When VMoRuPt (Pmmm) is calculated with DFT-r2SCAN, the electron occupation of the 5d subshell per platinum atom is 8.8 and the normalized first moment of the occupied Pt 5d projected density of states about E_F is -4.35 eV. When IrScY (P-62m) is calculated with DFT-r2SCAN, the PDOS(E_F) of yttrium 4d orbitals per eV per atom of Y is 1.53, the PDOS(E_F) of scandium 3d orbitals per eV per atom of Sc is 1.19 and the PDOS(E_F) of iridium 5d orbitals per eV per atom of Ir is 0.33. We ran DFT-r2SCAN on Tl3AsO4 (P63) and found that its electron DOS mass m_de is 0.41 m0, its electron effective density of states (Nc) at 300 K is 6.5e+18 cm⁻³, its energy separation to the next conduction band is 0.66 eV, its m_h* is 1.8 m0, its valence-band density-of-states effective mass is 5.0 m0 and its effective DOS N_v (T = 300 K) is 2.8e+20 cm⁻³. We ran DFT-r2SCAN on Al14Fe3Y2 (P63/mmc) and found that its E_f is -0.34 eV/atom. We ran DFT-r2SCAN on ordered Mg0.5Cd0.5S (P-4m2) and found that its electron occupation of the 4d subshell per cadmium atom is 10, its centre of gravity of the occupied Cd 4d states with respect to the top of the valence band is -7.29 eV, its electron occupation of the 3p subshell per sulfur atom is 5.4 and its centre of gravity of the occupied S 3p states with respect to the top of the valence band is -1.75 eV. We ran DFT-r2SCAN on ZnNiCa (P63/mmc) and found that its V_zz(Ca) is -1.70 ×10²¹ V/m², its quadrupole asymmetry parameter for calcium is 0.00, its modulus of the calcium nuclear quadrupole coupling e²Qq/h is 1.68 MHz, its highest NQR transition frequency for Ca is 0.359 MHz, its V_zz(Ni) is 1.17 ×10²¹ V/m² and its quadrupole asymmetry parameter for nickel is 0.00. When Ni3Rh13 (Amm2) is calculated with DFT-r2SCAN, the electron occupation of the 3d subshell per nickel atom is 8.7, the normalized first moment of the occupied Ni 3d projected density of states about E_F is -2.16 eV, the electron occupation of the 4d subshell per rhodium atom is 8.2 and the normalized first moment of the occupied Rh 4d projected density of states about E_F is -3.10 eV. We ran DFT-r2SCAN on AlGa2Zn6 (C2/m) and found that its volume-normalized absorption cross section of a small nanosphere in water (400–700 nm) is 5.8 μm²/μm³ and its volume-normalized absorption cross section of a small nanosphere in water (700–1350 nm) is 2.1 μm²/μm³.